DFT results

Y2BiO2 [I4/mmm], Zr substituting for Y, 1 in 10 by GGA-PBEsol -> electronic density of states near the Fermi level (within about 0.4 eV) 0.135 states/eV per atom